Calculated properties

Al on 3-plane AlP on Si(110) / DFT-PBEsol / log10 of the gap-state density at midgap 13.23 per eV and cm² / work per unit area to separate the interface into two free surfaces 2.07 J/m^2
contact with 1 atomic layers of MgS sandwiched between Au and InP(110) / DFT-PBEsol / log10 of the gap-state density at midgap 13.57 per eV and cm² / work per unit area to separate the interface into two free surfaces 1.33 J/m^2